Computed values

| compound | case | theory | remark | (+1/-1) CTL below the CBM [eV] |
|---|---|---|---|---|
| one Cl atom replacing one O atom in a-InGaZnO4 at a reduced density of 5.53 g/cm³ | site average | HSE06 (relaxed in HSE06) | a learned potential made the glass; not checked against measurements; some of its traps are shallow in r2SCAN, and may ionise in a larger cell | -0.32 |